Calculated properties

a learned potential gives a-Ge26Se55.5S18.5 a density of 3.513 g/cc, an atomic density of 30.82 atoms/nm³ and an average coordination of 2.524.

r2SCAN meta-GGA gives amorphous Hf55Al33Si12 oxide (remark: a learned potential made the glass) a low-frequency dielectric constant of 13.3.